Computed values

- SiOCH, modeled as methylated amorphous SiO2 with 2.8 Si-CH3 and 1.4 OH per nm², reaction O-H* + Ru(EtCp)2 → O-Ru(EtCp)* + EtCpH (Ru(EtCp)2 = bis(ethylcyclopentadienyl)ruthenium) at a full inhibitor layer of bis(dimethylamino)dimethylsilane (bound by SiMe2(NMe2)2 + H* → SiC4H12N* + C2H7N; 0.7 per nm²), surface cell area 1.45 nm², p = 10 Pa: transition-state theory on optB88-vdW//r²SCAN+rVV10 (remark: not checked against measurements; an unconfirmed saddle; one patch of a glass that a learned potential made; the slab may have a lower form; with estimated vibrations) log10(net TOF / s⁻¹) at 150 °C, without competing reactions -19.3, log10(net TOF / s⁻¹) at 250 °C, without competing reactions -14.8, log10(net TOF / s⁻¹) at 350 °C, without competing reactions -11.8
- ML SnSe (structure type: SnS), biaxial strain ε = +1%, uniform polarization switching, fixed cell: DFT-PBEsol (remark: not checked against measurements) transition barrier between opposite polarization states 0.32 meV per 4-atom cell
- H-covered Si(001)-2×1, band of the Ge-B stretch of BH2 bonded to two Ge (mixed with the skeletal bend at Ge bonded to B, Ge and two Si; the lower in wavenumber of 2 such; one mode per cell) at the reacting site after the step BH3(g) + H* → BH2* + H2(g) (at a surface Ge atom next to Ge), 2.4 nm² cell: DFT-PBEsol (remark: not checked against measurements; the product may have lower forms) infrared band strength per cell for out-of-plane polarisation 0.0 km/mol
- monoclinic hafnia [P21/c], Hf-site Y (Y_Hf), charge +1, spin 1, about C1 symmetry, nucleus: O with 3 Hf at 2.09 to 2.25 Å and 1 O at 2.38 Å, 3.87 Å from the atom with the most spin: PBEsol on HSE06 geometries (remark: a lower, rearranged state exists) Fermi contact hyperfine coupling a_iso of ¹⁷O -12.8 MHz, ¹⁷O dipolar hyperfine coupling T (A∥ = a_iso + 2T) -28.5 MHz, oxygen-17 quadrupole coupling constant (QCC) -5.76 MHz, ∫(ρ↑ − ρ↓) dV over the atom's Voronoi cell 0.377 electrons
- gallium nitride (GaN) [P63mc], Ge_Ga at the ESF on the (0001) plane, q = +1: DFT (r2SCAN) net atomic charge of Ge from Bader analysis, site nearest the fault plane 2.05 e, d_NN(Ge), site closest to fault plane 1.884 Å, germanium Bader net charge away from the fault (bulk-like site) 2.07 e, d_NN(Ge) far from the fault 1.882 Å
- reaction Mo(CH2CHCH2)Cp(CO)2* → Mo(CH2CHCH2)(CO)2* + (Cp)* on Mo(110) precovered with 1.7 (Cp) per nm², 1.75 nm² surface supercell: harmonic transition-state theory on rev-vdW-DF2 (remark: this method missed its lab check on clean surfaces' barriers; a lower path may have been missed; only an estimate, as no saddle converged; may be too fast, as any rise to the separated fragments isn't counted; DFT didn't follow the whole path) base-10 logarithm of the reaction probability per incident gas molecule at 300 °C, if not blocked by the layer 0.0
- the 180° domain wall on (010) in polar orthorhombic (Pca21) Hf0.125Zr0.875O2, with the tetragonal pattern kept and the polar layers in register, one random arrangement of 216 sites: r²SCAN+rVV10 (remark: not checked against measurements; a lower form on the path isn't counted) E_DW 341 mJ/m², mean barrier for the wall to move one step, held flat (with oxygen staying in its cation tetrahedron) 19 mJ/m²
- non-crystalline InGaZnO4, O atom (bonded to 2 Ga and 1 Zn at 1.83 to 2.15 Å), non-defective cell, melt-quench realization 2: HSE06 on r²SCAN geometries (remark: such values missed their lab check; a learned potential made the glass; the sign means little, as η is near 1) ¹⁷O quadrupolar coupling constant C_Q 4.31 MHz
- B-niobium(V) oxide [C2/c], Nb-site Ge (Ge_Nb): DD-RSH-CAM (remark: this method missed its lab check) (+/0) charge transition level above the VBM 1.46 eV, (+/0) charge transition level below the CBM 3.51 eV, (0/-) charge transition level above the VBM 2.05 eV, (0/-) charge transition level below the CBM 2.92 eV
- the gas-phase ion-pair formation e⁻ + Mo(NCMe)2 → Mo(NCMe)⁻ + MeCN⁺ + e⁻, NCMe: acetonitrile: CCSD(T)//ωB97X-D3(BJ) (remark: not checked against measurements; a ground state's spin is unsure) thermodynamic energy threshold E_thr at 0 K 11.87 eV
- wurtzite AlN, stress-free: DFT (LDA) open-circuit LA velocity along c, v_L^D 10.99 km/s
- neutral loss of SH on electron ionization of gaseous La(SH)2 (products: La(SH)⁺ + SH + 2 e⁻): r²SCAN-D4//ωB97X-D3(BJ) (remark: not checked against measurements) thermodynamic energy threshold E_thr at 0 K 9.39 eV
- rhodium metal (Rh) [Fm-3m], neutral Rh vacancy (V_Rh): RPBE on rescaled r²SCAN geometries (remark: not checked against measurements) E_f 1.72 eV [measured: Rh (Fm-3m): vacancy formation energy 1.71 eV]
- Si dangling bond with two C back-bonds and one N back-bond near the nitridated SiO2/4H-SiC(11-20) interface, 0.6 Å into the 4H-SiC from interface 1, total charge 0, reaction: Si• + NH3 → Si-NH2 + H: r²SCAN+rVV10 + transition-state theory with a kT/h prefactor (remark: one path at one site in one model; the bonds that change differ from those named; not checked against measurements) log10(k_forward [s⁻¹]), ZPE included, at 125 °C 0.7, log10(k_forward [s⁻¹]), ZPE included, at 400 °C 5.9, log10(k_reverse [s⁻¹]) at 125 °C, incl. ZPE 9.7, log10(k_reverse [s⁻¹]) at 400 °C, incl. ZPE 11.2
- reaction Ru(dmbd)(CO)3* → Ru(CH3C(CH)C(CH2)CH3)(CO)3* + H* on Ru/Si-terminated CsCl-type RuSi(110), dmbd: 2,3-dimethylbutadiene: RPBE//rev-vdW-DF2 (remark: the barrier may be too low, as DFT didn't follow the whole path; the reactant is unbound in this method, so this means little) barrier height from the adsorbed reactant to the transition state 1.32 eV
- OH-terminated a-WO3 (4.1 OH/nm²) as a model for tungsten native oxide, MoCl5 adsorbed on a full inhibitor layer of butanethiol (bound by BuSH + OH* → C4H9S* + H2O; 4.1 per nm²), less one molecule per cell,, 1.46 nm² surface unit cell: rev-vdW-DF2//r²SCAN+rVV10 (remark: not checked against measurements; includes a rearrangement of the surface; one patch of a glass that a learned potential made) energy change on adsorption of the intact molecule (negative if bound) -1.21 eV
- Mn at the Σ7 (0001) twist grain boundary in hcp Ru, one solute atom per 1.33 nm²: DFT-PBEsol (remark: only its sign in r2SCAN was checked against measurements) Rice-Wang change in cleavage work per impurity atom (negative when embrittling), impurity at its minimum-energy site on either cleaved surface -0.02 eV
- Ir(111), with a quarter layer of O in fcc hollows (2×2), C atom (in C2H5O; bonded to 2 H, O and C) of reacted Si(OEt)4 (split into C6H15O3Si (on Ir and O) and C2H5O (on Ir)), coverage 0.98 per nm²: RPBE ΔSCF on r²SCAN+rVV10 geometries (remark: its lab check passed, but had no case like this; other products may be lower) C 1s core-electron binding energy (CEBE) from E_F on a scale anchored to one measured line 284.75 eV
- titanium aluminide (TiAl) [P4/mmm], C_i migration: RPBE on rescaled r²SCAN geometries (remark: not checked against measurements; run without spin, though r2SCAN would give the crystal moments; reaching this path from the most stable site may cost more) diffusion barrier in the (001) plane without zero-point correction 2.34 eV, activation energy for migration in the (001) plane including r2SCAN zero-point energy 2.30 eV
- gaseous C5Me5, name: pentamethylcyclopentadienyl radical: ωB97X-D3(BJ) lowest Hirshfeld spin population on one C atom that bears no H -0.02, highest Hirshfeld spin population on one C atom that bears no H 0.39
- amorphous In-Zn mixed oxide with a molar In-to-Zn ratio of 1:2, O atom (bonded to 2 In and 2 Zn; 4.00 Å from the defect) at interstitial H (charge -1; as H on metal; nearest metals In at 1.9 Å, In at 1.9 Å, In at 3.1 Å, Zn at 3.1 Å and Zn at 3.2 Å): LAK on r²SCAN geometries (remark: such values missed their lab check; a learned potential made the glass; usually not the lowest form at this charge) ¹⁷O quadrupolar coupling constant C_Q -1.31 MHz
- Sb substituting for Mo in free-standing monolayer 2H-MoSe2: hybrid DFT (HSE06) (remark: such values missed their lab check) (+/0) charge transition level above the VBM 0.20 eV, (+/0) charge transition level below the CBM 1.78 eV, (+1/0) charge transition level relative to the vacuum level -5.52 eV, (0/-) charge transition level above the VBM 1.00 eV, (0/-) charge transition level below the CBM 0.98 eV, (0/-1) charge transition level relative to the vacuum level -4.72 eV
- MoOI3* → MoOI2* + I* on the Si-terminated (10-11) surface of hexagonal MoSi2: RPBE//rev-vdW-DF2 (remark: this method puts whole depositions too far uphill; the surface itself rearranges) Δ_rE for separately adsorbed species -0.87 eV
- β-Si3N4(0001) with 6.0 NH2 and 6.0 NH per nm², etch step (*N)2(*NH)GeF + HCl(g) → (*N)2GeClF···*NH2 (HCl adding across the Ge-N back bond (to *NH); Ge in place of the reacting Si atom), 1.50 nm² cell: r²SCAN+rVV10 zero-point energy difference, transition state minus isolated reactants 0.00 eV, change in zero-point energy from the separated reactants to the product 0.17 eV
- interstitial H in amorphous In-Ga-Zn-O with an In:Ga:Zn atomic ratio of 5:1:6: HSE06 (relaxed in HSE06) (remark: a learned potential made the glass; not checked against measurements; the RPA puts such levels lower in energy; some of its traps are shallow in r2SCAN, and may ionise in a larger cell) sample-to-sample standard deviation of the +1/-1 charge-state transition level, between the ground-state sites of each charge 0.11 eV
- H-covered Ge(001)-2×1, reaction C (second layer) + Ge (top layer) → C (top layer) + Ge (second layer) (direct exchange between the top two layers; the two bonded atoms swap places directly, with no adatom or vacancy to help), 2.56 nm² cell: transition-state theory on r²SCAN+rVV10 (remark: not checked against measurements; a structure isn't fully relaxed; the path was followed in a higher electronic state) log10 of the rate coefficient for crossing the barrier, in s⁻¹, at 300 °C -9.5, log10 of the rate coefficient for crossing the barrier, in s⁻¹, at 400 °C -6.0, log10 of the rate coefficient for crossing the barrier, in s⁻¹, at 500 °C -3.5
- gas-phase reaction VO(NMe2)3 → V(O)H(NMe2)2 + MeN=CH2: ωB97M-V//PBE0-D3(BJ) (remark: not checked against measurements) single-step barrier height in enthalpy at 298 K 209.3 kJ/mol, single-step Gibbs free energy barrier at 298 K and 1 bar 209 kJ/mol, single-step Gibbs free energy barrier at 500 K and 1 bar 208 kJ/mol, single-step Gibbs free energy barrier at 700 K and 1 bar 208 kJ/mol
- polar orthorhombic (Pca21) HfO2 with Lu on 6.25% of the cation sites and compensating vacancies on 1.56% of the O sites, (001) film at 0% biaxial strain, one quasi-random Hf30Lu2O63 cell, single domain, axis 1 the long one and 3 along the polarization as counted from fluorite: r²SCAN+rVV10 (remark: not checked against measurements) effective d33 of a film clamped by its substrate, along the film normal -3.20 pm/V
- gaseous BiI3, name: bismuth triiodide: ωB97M-V without VV10//ωB97X-D3(BJ) net dipole moment 2.50 D
- 4H-SiC [P63mc], Cu on Si's site, in its lowest form at each charge: DFT (r2SCAN) (remark: not checked against measurements) lowest principal elastic dipole moment at charge 0 (positive sign: defect expands the lattice) 4.3 eV, middle principal value of the elastic dipole tensor P_ij at q = 0 (positive = expands the crystal) 4.3 eV, largest principal value of the elastic dipole tensor in charge state 0 (positive for lattice expansion) 4.6 eV
- TS(PtCl2(CO) + Si2H6 → Pt(SiH3)2Cl2(CO), gas-phase oxidative addition), singlet PES: ωB97X-D3(BJ) imag. freq. (abs. value) 278 cm^-1, Pt–H bond length (additional bond between the reactants) 1.95 Å, MBO of the extra Pt–H bond between the two reactants 0.19, Hirshfeld fragment charge (first reactant) -0.09 e
- tungsten (W) [Im-3m], Sn substituting for W at the unstable stacking fault for 1/2[11-1] slip on (112): DFT (r2SCAN) net atomic charge of Sn from Bader analysis, site nearest the fault plane -0.10 e, d_NN(Sn), site closest to fault plane 2.75 Å, tin Bader net charge away from the fault (bulk-like site) -0.04 e, d_NN(Sn) far from the fault 2.808 Å, ΔV_rel at a site remote from the fault plane 3.4 Å³